Calculated properties

crystal & space group & case & functional & result \\
\hline
PtZn$_{3}$ & I4/mmm & - & r²SCAN & bulk elastic modulus 151 GPa \\
YAlPAs & Cm & - & r²SCAN & density 3.924 g/cm^3; average nearest-neighbor distance 2.457 angstrom; cell length a 14.28 angstrom; unit-cell parameter b 4.040 angstrom; lattice parameter c 6.659 angstrom; conventional unit-cell parameter β 102.3 degrees \\
Cd7ZnSeTe7 & R3m & -2% biaxial strain in the (0001) plane & r²SCAN & relative change in the (0001) interplanar spacing 1.606 % \\
ordered SrZr$_{0.5}$Ti$_{0.5}$O$_{3}$ & P2$_{1}$/c & - & HSE & theoretical direct gap E$_{g}$,dir 4.251 eV \\
ZnSbP & R3m & with the lattice vectors of HgSbP & GGA-PBEsol & density of electronic states g(E) within roughly 0.2 eV on either side of the Fermi level 0.383 states/eV per atom; average v$_{F}$ 6.868 10⁵ m/s; c$_{11}$ 46.96 GPa; c$_{12}$ 4.30 GPa; c$_{13}$ -17.36 GPa; c$_{33}$ -39.18 GPa \\
Cu2Al2SeTe3 & C2 & - & SevenNet-0 (machine-learned potential) & V/N 26 Å³/atom \\
Pt$_{3}$Ag$_{2}$Cu$_{2}$ & C2/m & - & SOGGA & density of electronic states g(E) within roughly 0.2 eV on either side of the Fermi level 0.608 states/eV per atom \\
KRuO3 & P21/c & +1% biaxial strain in the (001) plane & HSE & cell length a 7.339 angstrom; unit-cell parameter b 5.502 angstrom; lattice parameter c 11.59 angstrom; density 3.053 g/cm^3; average nearest-neighbor distance 1.956 angstrom; minimum first-shell coordination distance d$_{min}$ of O 1.712 angstrom \\